Simulation summary

Within the study of a defect in DD-RSH-CAM (with r²SCAN's lattice and size correction), an In interstitial defect (In(i)) in GaAs is found to have a deepest defect level from the nearest band edge (DD-RSH-CAM) of 0.52 eV. Interstitial Ca in Ca2MgO3 [P-3m1] was studied in the study of a defect in DD-RSH-CAM (with r²SCAN's lattice and size correction), where its deepest defect level from the nearest band edge (DD-RSH-CAM) equals 1.12 eV. Within the study of a defect in DD-RSH-CAM (with r²SCAN+rVV10's lattice and size correction), a Co interstitial defect (Co(i)) in HgZn2Te3 [Cc, no. 9] is found to have a deepest defect level from the nearest band edge (DD-RSH-CAM) of 0.33 eV. A Ni interstitial defect (Ni(i)) in Ga2GeI8 [C2/m, no. 12] was studied in the study of a defect in DD-RSH-CAM (with r²SCAN+rVV10's lattice and size correction), where its deepest defect level from the nearest band edge (DD-RSH-CAM) equals 1.53 eV. A native Zr interstitial (Zr(i)) in Ruddlesden-Popper Ba2ZrO4 was studied in the study of a defect in DD-RSH-CAM (with r²SCAN's lattice and size correction), where its deepest defect level from the nearest band edge (DD-RSH-CAM) equals 1.18 eV. A missing O atom (VO) in LiNb3O8 [P21/c, no. 14] was studied in the study of a defect in DD-RSH-CAM (with r²SCAN's lattice and size correction), where its deepest defect level from the nearest band edge (DD-RSH-CAM) equals 1.34 eV and its DD-RSH-CAM depth of the anion-vacancy donor level below the CBM equals 1.22 eV. A missing O atom (VO) in SnGe2O6 [C2/c, no. 15] was studied in the study of a defect in DD-RSH-CAM (with r²SCAN's lattice and size correction), where its deepest defect level from the nearest band edge (DD-RSH-CAM) equals 2.38 eV and its DD-RSH-CAM depth of the anion-vacancy donor level below the CBM equals 2.38 eV. A Cu interstitial defect (Cu(i)) in In3GaO6 [Ia-3, no. 206] was studied in the study of a defect in DD-RSH-CAM (with r²SCAN's lattice and size correction), where its deepest defect level from the nearest band edge (DD-RSH-CAM) equals 0.58 eV. Within a hydrogen-like model (on r²SCAN+rVV10's band mass), interstitial H in KLi2PTe4 [I-42m] (remark: a hydrogen-like estimate) is found to have a deepest defect level from the nearest band edge (DD-RSH-CAM) of 0.08 eV and a H_i donor transition level below the CBM, calculated with DD-RSH-CAM of 0.08 eV. Within the study of a defect in DD-RSH-CAM (with r²SCAN+rVV10's lattice and size correction), a Pb interstitial defect (Pb(i)) in SnTe [Pnma, no. 62] is found to have a deepest defect level from the nearest band edge (DD-RSH-CAM) of 0.10 eV. Within a hydrogen-like model (on r²SCAN's band mass), a H interstitial defect (H(i)) in bixbyite In2O3 (remark: a hydrogen-like estimate) is found to have a deepest defect level from the nearest band edge (DD-RSH-CAM) of 0.03 eV and a H_i donor transition level below the CBM, calculated with DD-RSH-CAM of 0.03 eV. Within the study of a defect in DD-RSH-CAM (with r²SCAN+rVV10's lattice and size correction), a native Ga interstitial (Ga(i)) in luzonite-type InGa3As4 is found to have a deepest defect level from the nearest band edge (DD-RSH-CAM) of 0.26 eV. Interstitial H in Rb2GeTe3O12 [R-3m] was studied in a hydrogen-like model (on r²SCAN's band mass) (remark: a hydrogen-like estimate), where its deepest defect level from the nearest band edge (DD-RSH-CAM) equals 0.03 eV and its H_i donor transition level below the CBM, calculated with DD-RSH-CAM equals 0.03 eV. Interstitial Co in HoSeBr [Pmmn] was studied in the study of a defect in DD-RSH-CAM (with r²SCAN+rVV10's lattice and size correction) (remark: 4f levels left out), where its deepest defect level from the nearest band edge (DD-RSH-CAM) equals 1.16 eV. Within the study of a defect in DD-RSH-CAM (with r²SCAN+rVV10's lattice and size correction), a Zn interstitial defect (Zn(i)) in MgHgSn2P4 [I-4, no. 82] is found to have a deepest defect level from the nearest band edge (DD-RSH-CAM) of 0.05 eV. A Na substitutional on In (NaIn) in InSiTe3 [P-31m, no. 162] was studied in the study of a defect in DD-RSH-CAM (with r²SCAN+rVV10's lattice and size correction), where its deepest defect level from the nearest band edge (DD-RSH-CAM) equals 0.41 eV. A Ho interstitial defect (Ho(i)) in YAG (Y3Al5O12) [Ia-3d, no. 230] was studied in the study of a defect in DD-RSH-CAM (with r²SCAN's lattice and size correction), where its deepest defect level from the nearest band edge (DD-RSH-CAM) equals 1.59 eV. Within the study of a defect in DD-RSH-CAM (with r²SCAN's lattice and size correction), an Ag interstitial defect (Ag(i)) in ZnO is found to have a deepest defect level from the nearest band edge (DD-RSH-CAM) of 0.75 eV. A missing S atom (VS) in Ba6ZrS8 [Fm-3m, no. 225] was studied in the study of a defect in DD-RSH-CAM (on r²SCAN+rVV10's structures), where its deepest defect level from the nearest band edge (DD-RSH-CAM) equals 1.20 eV and its DD-RSH-CAM depth of the anion-vacancy donor level below the CBM equals 0.30 eV. A Ne substitutional on In (NeIn) in InP was studied in the study of a defect in DD-RSH-CAM (with r²SCAN+rVV10's lattice and size correction), where its deepest defect level from the nearest band edge (DD-RSH-CAM) equals 0.26 eV. A H interstitial defect (H(i)) in AgInS2 [Pna21, no. 33] was studied in a hydrogen-like model (on r²SCAN's band mass) (remark: a hydrogen-like estimate), where its deepest defect level from the nearest band edge (DD-RSH-CAM) equals 0.02 eV and its H_i donor transition level below the CBM, calculated with DD-RSH-CAM equals 0.02 eV.